Computed values

Task: estimate the DFT-PBEsol result for CoCrB2 (Amm2).
Answer: ρ_calc 6.95 g cm⁻³ and DOS at EF 0.71 per eV per atom

Task: estimate the r²SCAN+U+rVV10 result for VCrTeBr3 (Pm).
Answer: ρ_calc 4.87 g cm⁻³

Task: estimate the r²SCAN+rVV10 result for SbAs2Te3I3 (C2/m).
Answer: ρ_calc 5.76 g cm⁻³, E_compound − E_competing phases 6 meV/atom and energy of cohesion 2.48 eV per atom

Q: What does DFT-r2SCAN give for TiNiBe (Cmcm)?
A: The ρ_calc is 5.58 g cm⁻³, the E_compound − E_competing phases is 22 meV/atom, the energy of cohesion is 4.76 eV per atom and the DOS at EF is 0.87 per eV per atom.